Computed values

We ran PET-OMAD-S+D3(BJ) (machine-learned potential) on a 2D slab of CuP2BiSe6 (space group R-3, No. 148) (number of layers: 2) and found that its energy of cleavage is 0.61 J/m2.
We ran DD-PBE0 on MgS (space group F-43m) and found that its calculated bandgap is 5.15 eV.
We ran r2SCAN+rVV10 on the Sn_Mg defect (13-fold site) in Mg4CuIn (space group C2/c, No. 15) (1/16 substitution) and found that its DOS near E_F (about ±0.4 eV) is 0.357 states/eV per atom.
When the Pt_Ir defect in Ru4Ir (space group R-3m, No. 166) (1/7 substitution) is calculated with HSE06, the DOS near E_F (about ±0.4 eV) is 0.798 states/eV per atom.
We ran PBEsol on the (110) surface of MnRuNiAl (space group F-43m) (4.1 Å film) and found that its WF is 4.72 eV.
We ran r2SCAN+SOC on the (0 0 1) face of Y3Cu2Zn4 (space group C2/m, No. 12) (t_film = 7.6 Å) (remark: doubtful: it includes the strain energy of another functional's geometry) and found that its E_surf is 1.18 J/m2.
Experiment gives AlSb (phase not stated) an ionisation energy of 5.22 eV (photothreshold). We ran PBEsol+D3(BJ) on the (100) surface of AlSb (space group P42/mnm) (18.7 Å film) and found that its valence band maximum below the vacuum level is 5.00 eV.
When Ti6CuAl5 (space group Cmmm) is calculated with LDA, the DOS near E_F (about ±0.4 eV) is 0.933 states/eV per atom.
When the neutral S_Sn defect (next to 5 As and 1 S) in Sn4As3S (space group Cmmm, No. 65) (32-atom cell, μ_i = μ_i(pure element)) is calculated with vdW-DF2 (remark: doubtful: it includes the strain energy of another functional's geometry), the formation enthalpy is 0.10 eV.
When Mn substituting for Rh in IrRh2Pt (space group P4/mmm) (1 in 16) is calculated with r2SCAN, the substitution energy E_sub is -1.07 eV.
We ran LDA on Ba2SO5 (space group C2) (remark: doubtful: the cell and its end members may not have kept one structure) and found that its mixing energy relative to BaO3 and BaS3 in the Aea2 structure is -276.2 meV/atom.
We ran r2SCAN on the neutral v_Mg defect in SrMgZnGe2 (space group I-4m2, No. 119) (25-atom host supercell) and found that its DOS near E_F (about ±0.4 eV) is 0.225 states/eV per atom.